Simulation summary

* MgO, substitutional Fe impurity at the Mg site (Fe_{Mg}), charge +2, spin 2, about D4h symmetry, nucleus: Mg with 6 O at 2.06 to 2.14 Å, 3.01 Å from the atom with the most spin, mean of 4 alike: r2SCAN on HSE06 geometries quadrupole coupling eQVzz/h of ²⁵Mg -2.39 MHz, net spin on the atom (in its Voronoi cell) 0.003 electrons
* HfZrO4 (space group Pc), C on O's site next to Mg on Hf's site, polar orthorhombic phase, Hf and Zr in alternate (001) planes, charge +1, spin 1/2, on the O site with 2 Hf and 1 Zr at a mean 2.11 Å, about C1 symmetry, nucleus: Mg with 6 O at 1.95 to 2.31 Å and 1 C at 2.23 Å, part of the defect, 2.23 Å from the atom with the most spin: r2SCAN on HSE06 geometries (remark: this charge is never the stable one) quadrupole coupling eQVzz/h of ²⁵Mg -8.87 MHz, net spin on the atom (in its Voronoi cell) 0.018 electrons